N at the Σ3 (111)[1-10] symmetric tilt grain boundary in fcc Ir, one solute atom per 0.77 nm² by RPBE (remark: the same calculation in r2SCAN missed its lab check) -> E_seg at the most stable segregation site, relative to an interstitial site in bulk Ir (negative if bound) -0.07 eV